{"formula": "SiBCN glass (H atomic fraction 8%, model stoichiometry Si28B24N54C8H10)", "case": "reaction B-N + H2O → B-OH + H-N of one molecule with one B-N bond, at one 1.46 Å bond picked for a low transition state, with the attacked B bonded to 2 N and 1 C, and the leaving N to 1 B and 2 Si at angles of 109° and 114° to the bond, with the molecule beside it, before it reacts", "xc": "r2SCAN+rVV10", "remark": "the glass is a bond-switching model", "distance from the attacked B to the leaving N [Å]": 1.48, "distance from the attacked B to the molecule's O [Å]": 3.33, "distance from the molecule's O to the transferred H [Å]": 0.97, "distance from the leaving N to the transferred H [Å]": 3.41}